YSc2Te4 (C2/m), (001) surface, 6.4 Å film; HSE (remark: doubtful: it includes the strain energy of another functional's geometry); surface energy σ: 0.89 J m-2
YScRhPt (P4mm), (110) surface, 9.4 Å film; HSE (remark: doubtful: it includes the strain energy of another functional's geometry); surface energy σ: 1.20 J m-2
rhombohedral Ni₂ZrCaSb₂ (112̄0) surface (R3m), 8.7 Å film; SevenNet-l3i5 (machine-learned potential); surface energy σ: 1.00 J m-2
trigonal Cu₂YLiP₂ (101̄0) surface (P3̄m1), 3.4 Å film; PET-OMAD-S (machine-learned potential); surface energy σ: 1.67 J m-2
InAlSe2 (I4/mcm), (100) surface, 8.1 Å film; HSE (remark: doubtful: it includes the strain energy of another functional's geometry); surface energy σ: 0.07 J m-2
orthorhombic AlGa₂Au₃ (001) surface (Pmmn), 15.7 Å film; r²SCAN+SOC (remark: doubtful: it includes the strain energy of another functional's geometry); surface energy σ: 0.80 J m-2
orthorhombic Sr₃As₂ (010) surface (Immm), 6.0 Å film; r²SCAN; surface energy σ: 0.43 J m-2
orthorhombic PtCaP (110) surface (Pmc2₁), 3.8 Å film; r²SCAN+D3(BJ); surface energy σ: 1.32 J m-2
MoFe2Al (Fm-3m), (110) surface, 10.2 Å film; r²SCAN (remark: not the ground state; doubtful: it includes the strain energy of another functional's geometry); surface energy σ: 2.60 J m-2
Y3PTe2 (P-3m1), (10-10) surface, 7.1 Å film; r²SCAN+SOC; surface energy σ: 1.09 J m-2
tetragonal RhMo₂V₃ (101) surface (P4/mmm), 8.6 Å film; LDA (remark: doubtful: it includes the strain energy of another functional's geometry); surface energy σ: 3.32 J m-2
orthorhombic TiScGe₄ (010) surface (Amm2), 3.7 Å film; HSE (remark: doubtful: it includes the strain energy of another functional's geometry); surface energy σ: 1.36 J m-2
tetragonal RuHfPb₂O₆ (100) surface (I4/m), 8.5 Å film; GGA-PBEsol; surface energy σ: 1.24 J m-2
hexagonal AlAuNb₄C₂ (112̄0) surface (P6̄m2), 4.7 Å film; PET-OMat-S (machine-learned potential); surface energy σ: 2.25 J m-2
monoclinic IrCs₃F₆ (010) surface (C2/m), 6.4 Å film; HSE; surface energy σ: 0.20 J m-2
hexagonal GaHf₆P₂ (101̄0) surface (P6̄2m), 6.2 Å film; optB88-vdW (remark: doubtful: it includes the strain energy of another functional's geometry); surface energy σ: 1.95 J m-2
tetragonal CaSr₂BaSb₂O (100) surface (I4mm), 7.4 Å film; GGA-PBEsol; surface energy σ: 0.74 J m-2
trigonal AlCr₂ (101̄0) surface (P3̄m1), 14.1 Å film; MS-PBEl (remark: doubtful: it includes the strain energy of another functional's geometry); surface energy σ: 3.40 J m-2
hexagonal Cu₂Co (112̄0) surface (P6̄m2), 7.4 Å film; HSE (remark: doubtful: it includes the strain energy of another functional's geometry); surface energy σ: 1.56 J m-2
Cu3Au-type Ir₃Ti (111) surface, 8.9 Å film; PET-MAD-S 1.6 (machine-learned potential); surface energy σ: 2.74 J m-2
tetragonal Al₅Pd₄Mn (110) surface (P4/mmm), 4.3 Å film; GGA-PBEsol; surface energy σ: 1.50 J m-2
La3Rh2CuIn3 (P-62m), (10-10) surface, 19.5 Å film; HSEsol (remark: doubtful: it includes the strain energy of another functional's geometry); surface energy σ: 1.15 J m-2
tetragonal Cu₈CaAs₄ (101) surface (I4/m), 3.6 Å film; GGA-PBEsol; surface energy σ: 1.03 J m-2
MgCdZn3Te5 (R3m), (11-20) surface, 8.8 Å film; vdW-DF2 (remark: doubtful: it includes the strain energy of another functional's geometry); surface energy σ: 0.26 J m-2